DFT results

* LiSiSe2 in P-1, No. 2: r2SCANh theoretical band-gap energy 2.81 eV
* Sn4SF6 in R3, No. 146: G0W0 with spin-orbit coupling theoretical band-gap energy 4.01 eV